Calculated properties

1. Nb₄TiC₄ in I4/m: PBEsol shear modulus 156 GPa, Young's modulus 385 GPa
2. Ta₇YO₁₉ in P6̄c2: derived from HSE06, and from the study of self-trapping (r2SCAN, with the carrier's self-interaction removed), with any spin-orbit correction calculated band gap, with any spin-orbit shift, less the depth of the self-trapped hole's level 2.66 eV